First-principles data

Mn5AlSi4 in P4/mmm / PET-OMat-S (machine-learned potential) (remark: doubtful: it relaxed to a cell whose proportions differ from the given one's by over 8%; without LO-TO splitting) / highest zone-center phonon: 339 cm⁻¹
HfTa3Nb4 in Cmmm / MACE-MPA-0 (machine-learned potential) (remark: without LO-TO splitting) / highest zone-center phonon: 169 cm⁻¹
Al₅GaP₄Sb₂ in Cm, No. 8, at the lattice parameters of GaAl₅P₄As₂ / LDA / hole mass (harmonic mean over directions): 0.310 m_e
Mo₃NbS₇Se in P3m1, No. 156 / r2SCAN+D3(BJ) / lattice constant a: 3.226 Å / lattice constant c: 24.73 Å / density: 5.099 g/cm³ / mean distance to the nearest neighbour: 2.429 Å
VNb₃O₁₀ in Pm, No. 6 / HSE06+D3(BJ) / calculated smallest direct gap: 3.308 eV
Ti₄Pb₂O₉F₂ in C2/m, No. 12, -1% biaxial strain parallel to (010) / r2SCAN / electron effective mass: 1.79 electron masses
CoAl₇MoNb₂ in Cm, No. 8 / vdW-DF2 / volume: 16.0 Å³ per atom
CdK₂SiTe₄ in Fmm2, No. 42, +0.75% biaxial strain parallel to (010) / HSE06 / longest distance from K to its first shell of neighbours: 4.349 Å / strain normal to the (010) plane: -0.379 %
Hg₃GeS₂Se₂ in Cmmm, No. 65, at the lattice parameters of Pb₃GeS₂Se₂ / LDA / calculated band gap: 0.00 eV
Mo2ReSnS8 in Pmm2, Pmm2 order with 57% unlike pairs / r2SCAN / density of states within about 0.4 eV of the Fermi level: 0.323 states/eV per atom
Mg2Ta2O7 in Fd-3m / vdW-DF2 / formation energy: -3.08 eV per atom
VKCs₂I₆ in Fm-3m, No. 225 / r2SCAN (remark: doubtful: the average over energy may be far from the value at the Fermi level itself, and can even change the other way) / density of states within about 0.2 eV of the Fermi level: 0.779 states/eV per atom